Th3P4 (I-43d) was studied in r²SCAN, where its computed least direct gap equals 0.62 eV. In the lab, it shows a band gap of 0.43 eV (Th3P4 type). NaSr2LaTe4 (Pm) was studied in HSE, where its computed least direct gap equals 1.38 eV. K2AuP (Cmcm) was studied in HSE, where its computed least direct gap equals 1.49 eV. CsAgAu2S2 (Cmcm) was studied in HSE, where its computed least direct gap equals 3.30 eV. Within HSE, ordered Mg0.5Cd0.5Se0.25S0.75 (Pmc21) is found to have a computed least direct gap of 2.54 eV. Within r2SCAN+rVV10, Sb2Te2S (Pm) is found to have a computed least direct gap of 0.92 eV. CsNaBaBr4 (Pnma) was studied in HSEsol, where its computed least direct gap equals 4.98 eV, its density equals 3.34 g/cm³ and its energy above competing phases equals 101 meV/atom. Within PBE+U, Na2CuFeO4 (C2/m) is found to have a computed least direct gap of 0.45 eV. Within HSE, LaThVN4 (P21) is found to have a computed least direct gap of 2.68 eV. LiMnP (P4/nmm) was studied in HSE, where its computed least direct gap equals 2.01 eV and its density equals 3.02 g/cm³. Measurements on it find a density of 3.05 g/cm³ (LiMnP type, measured density). BaSO4 (I41/amd) was studied in HSE, where its computed least direct gap equals 7.70 eV, its density equals 4.44 g/cm³ and its energy above competing phases equals 40 meV/atom. Measurements on BaSO4 (orthorhombic, Pnma) find a density of 4.5 g/cm³ (298 K). Within HSE, RbAlF4 (P4/mbm) is found to have a computed least direct gap of 9.80 eV. Within r2SCAN+rVV10, YNBr (C2/m) is found to have a computed least direct gap of 1.94 eV. Within r2SCANh, KAlS2 (I-4m2) is found to have a computed least direct gap of 4.01 eV, a density of 2.39 g/cm³ and an energy above competing phases of 84 meV/atom. Within HSE, LaMgAuSb2 (P3m1) is found to have a computed least direct gap of 0.96 eV. Ag2CdO4 (I41/a) was studied in HSE, where its computed least direct gap equals 2.16 eV.